Computed values

When VSe (#63) ((001) in-plane biaxial strain of +2%) is calculated with GGA-PBEsol, the largest spin moment on one atom is 1.983 μB, the energy relative to the unstrained cell is 3.461 meV/atom and the mean in-plane stress, positive in tension is 1.632 GPa. When a 2D slab of Ni2CuI6 is calculated with GGA-PBE, the largest spin moment on one atom is 1.173 μB. We ran PBE+U on Rb3K2Mn3O6 (I-42d) and found that its largest spin moment on one atom is 4.430 μB. When H4MnO2Br2 (#12) ([010] axis strained uniaxially by +3%) is calculated with GGA-PBEsol (remark: not the ground state), the largest spin moment on one atom is 4.437 μB, the energy relative to the unstrained cell is 0.713 meV/atom and the uniaxial stress, positive in tension is 0.636 GPa. We ran GGA-PBE on CoHfSi (#62) and found that its largest spin moment on one atom is 0.000 μB. When NaFeO2 (P41212) (started as P41212) is calculated with HSE06 (remark: not the ground state), the largest spin moment on one atom is 4.170 μB. When NaFeO2 (β, Pna21) is measured, the ordered moment is 4.2 μB (for Fe, 290 K). When InVP2Cl2 (Pm) is calculated with r²SCAN, the largest spin moment on one atom is 1.909 μB. We ran LAK on Mn4SSeTe2 (#160) and found that its largest spin moment on one atom is 4.514 μB.